DFT results

crystal	symmetry	case	theory	average phonon linewidth-to-frequency ratio at 600 K from the HSE06 Boltzmann transport equation with the mass of one element altered [%]	proportion of lattice thermal conductivity due to interband phonon tunnelling at 600 K (Boltzmann transport, HSE06, modified mass for one element) [%]	4ph share of the total scattering rate of heat-carrying phonons at 600 K (HSE06 phonon BTE, mass substitution on one element) [%]	50% heat accumulation mean free path Λ$_{50}$ at 600 K from the Boltzmann transport equation (HSE06, mass substitution on one element) [nm]
Cr2SiO5	P-1	temperature: 600, mass of: Cr, mass: 27.0	Boltzmann equation in the hybrid HSE06, with Cr's mass set to 27	1.19	6.71	4.0	49.5